Simulation summary

Na2SiTeO6 in R3 by G₀W₀@r²SCAN, before the exciton => calculated G0W0 band gap without excitonic effects 6.59 eV
Ta2Nb3B6 in Cmmm by r2SCAN => density 9.92 g cm⁻³, formation energy ΔEcp relative to the most competing phases 1 meV atom⁻¹, cohesive energy (E_coh) 7.40 eV atom⁻¹, DOS at the Fermi level 0.24 per eV per atom
Ta2FeAl3 in P6_3/mmc by r2SCAN => shear elastic modulus 124 GPa, Young's modulus E 299 GPa
AgInS2 in Pna21, (010) surface by r²SCAN+rVV10 => surface energy σ 0.54 J/m^2
Sc6Ir5Zn in Immm by r2SCAN => formation energy from the elements -1.01 eV atom⁻¹
Ca2ZnSi2O7 in P-42_1m by r²SCAN, of the electrons alone, at long wavelengths => Δn 0.010, optical refractive index 1.697; vs measured: refractive index 1.6718 (hardystonite, at 589 nm, in the basal plane)
Nd5CuTe4 in I4/m by r²SCAN+rVV10 => density 7.04 g cm⁻³, formation energy ΔEcp relative to the most competing phases 20 meV atom⁻¹, DOS at the Fermi level 0.38 per eV per atom
Ti6Ni2N in C2/m by r2SCAN => hydrogen adsorption energy calculated with the r²SCAN functional -1.14 eV
ditin trioxide in R-3, Se on the Sn site by the study of a defect in HSE06 (with r²SCAN+rVV10's lattice and size correction) => donor level below the CBM (HSE06) 2.69 eV, HSE06 defect acceptor level above the VBM 1.38 eV, HSE06 trap depth of the deepest defect level, relative to the nearest band edge 1.38 eV
TmCuS2 in Pnma by r2SCAN => electronic dielectric permittivity εel (r2SCAN meta-GGA) 7.08
ordered Mg0.75Zn0.25Se in P-43m by G0W0 with spin-orbit coupling => calculated band gap 3.88 eV
ScFeB4 in Pbam, O at an interstitial site by r2SCAN (remark: with the framework broken) => interstitial oxygen binding energy 0.60 eV